Computed values

When Co2Al in P6_3/mmc, #194 is calculated with BEEF-vdW, the formation energy from the elements is -0.18 eV atom⁻¹.

We ran rev-vdW-DF2 on Sc3RhGaAl2SnGe in Ima2, #46 (remark: doubtful: it includes the strain energy of another functional's geometry) and found that its formation energy from the elements is -0.72 eV atom⁻¹.

When Ba3Sc4O9 in R-3 is calculated with DFT-PBEsol, the formation energy from the elements is -3.36 eV atom⁻¹.

When MgCdCl2 in C2/m, #12 is calculated with PET-OMat-S (machine-learned potential) (remark: doubtful: it includes the strain energy of another functional's geometry), the formation energy from the elements is -1.40 eV atom⁻¹.

When ZrCr2AlC2 in P6_3/mmc, #194 is calculated with DFT-r2SCAN, the formation energy from the elements is -0.38 eV atom⁻¹.

We ran MACE-MPA-0+D3(BJ) (machine-learned potential) on MgTiO3 in P4mm and found that its formation energy from the elements is -2.91 eV atom⁻¹. As measured, MgTiO3 (geikielite, R-3) has a formation enthalpy of -3.259 eV/atom.

We ran PET-OMat-S (machine-learned potential) on Mn3Sn in Pm-3m, #221 (remark: not the ground state) and found that its formation energy from the elements is 0.12 eV atom⁻¹.

We ran DFT-r2SCAN on BaCa5Ir2O12 in P1, #1 and found that its formation energy from the elements is -2.32 eV atom⁻¹.

When Ni3Au2CuSn2 in Pm is calculated with DFT-PBEsol, the formation energy from the elements is -0.06 eV atom⁻¹.

We ran DFT-PBEsol on Zr8In4GaSn3 in I4/mmm and found that its formation energy from the elements is -0.45 eV atom⁻¹.

We ran DFT-PBEsol on PuSi in Pm-3m, #221 and found that its formation energy from the elements is -0.48 eV atom⁻¹.

When CaMnIrGe2 in I-4m2 is calculated with BLYP (remark: doubtful: it includes the strain energy of another functional's geometry), the formation energy from the elements is -0.45 eV atom⁻¹.

We ran DFT-HSE06 on SrCaGe4O10 in P1, #1 and found that its formation energy from the elements is -2.18 eV atom⁻¹.

When Au4SrAs2 in R-3m, #166 is calculated with PET-MAD-S 1.6 (machine-learned potential), the formation energy from the elements is -0.34 eV atom⁻¹.

We ran DFT-HSE06 on Al3S4 in Fd-3m, #227 (remark: doubtful: it includes the strain energy of another functional's geometry) and found that its formation energy from the elements is -1.01 eV atom⁻¹.

We ran DFT-r2SCAN on Au2InGaTe4 in I-42m, #121 and found that its formation energy from the elements is -0.28 eV atom⁻¹.

We ran DFT-PBEsol on Ir7Cd in Fm-3m, #225 and found that its formation energy from the elements is 0.14 eV atom⁻¹.

When NbFe2Al in P4/mmm, #123 is calculated with TPSS (remark: doubtful: it includes the strain energy of another functional's geometry), the formation energy from the elements is -0.27 eV atom⁻¹.

We ran DFT-PBEsol on Ta4Ru5Ag in C2/m, #12 and found that its formation energy from the elements is -0.19 eV atom⁻¹.

When Ga4C2SSe in I-4, #82 is calculated with DFT-PBEsol, the formation energy from the elements is -0.09 eV atom⁻¹.

When Zr8C4N in P-4m2, #115 is calculated with SCAN (remark: doubtful: it includes the strain energy of another functional's geometry), the formation energy from the elements is -0.97 eV atom⁻¹.

When FeCo6Ga3 in P2_1/m, #11 is calculated with DFT-PBEsol, the formation energy from the elements is -0.17 eV atom⁻¹.

We ran OFR2 on MnAu4Zn3 in I4/mmm, #139 (remark: doubtful: it includes the strain energy of another functional's geometry) and found that its formation energy from the elements is -0.19 eV atom⁻¹.

We ran rVV10 on AlGa3S4Cl4 in Cm, #8 and found that its formation energy from the elements is -1.12 eV atom⁻¹.

When BaSrSc2F10 in C2 is calculated with PET-MAD-S 1.6 (machine-learned potential), the formation energy from the elements is -4.24 eV atom⁻¹.

We ran WC on LaCoIn4 in Cmcm, #63 (remark: doubtful: it includes the strain energy of another functional's geometry) and found that its formation energy from the elements is -0.31 eV atom⁻¹.

When CsFe2As2 in I4/mmm, #139 is calculated with PET-OMat-S (machine-learned potential), the formation energy from the elements is -0.27 eV atom⁻¹.

We ran DFT-r2SCAN on Li3CuF6 in R3 (remark: doubtful: the cells may be in different spin or electronic states, so their differences needn't come from the stated change) and found that its formation energy from the elements is -2.63 eV atom⁻¹.

We ran DFT-r2SCAN on TiTaO4 in P2_1/c, #14 and found that its formation energy from the elements is -3.16 eV atom⁻¹.

When C24H20ClNO2Se2 in P-1, #2 is calculated with HSE06+D3(BJ), the formation energy from the elements is -0.05 eV atom⁻¹.

When AuAgCo2In2 in P3m1 is calculated with OFR2 (remark: doubtful: it includes the strain energy of another functional's geometry), the formation energy from the elements is 0.18 eV atom⁻¹.

We ran WC on MnWP2 in P63/mmc (remark: doubtful: it includes the strain energy of another functional's geometry) and found that its formation energy from the elements is -0.55 eV atom⁻¹.